La on Hf's site in a stack of monoclinic HfO2(010) between Mo(110) electrodes with 5.6 more O per nm², 10.6 Å from the electrode's outer plane at interface 2, in the monoclinic HfO2, at a site bonded to 7 O, 9.4×10¹³ per cm² / HSE (remark: one site in one model) / charge state at the electrode Fermi level -1 e / change in the electrode's Bader electron count caused by the defect -0.40 / closest-neighbor bond length of the La atom, to O 2.23 Å / Bader charge on La 2.18 e
substitutional F at the Si site 3.0 Å below the Co/Si-terminated CoSi(100) surface, F relaxes off the site / BEEF-vdW on rescaled rev-vdW-DF2 geometries (remark: the same calculation in rev-vdW-DF2 missed its lab check on pure metals; the clean slab may be magnetic) / reaction energy for substituting F for Si, consuming HF(g) and yielding ½ H₂(g) and Si(s) 4.30 eV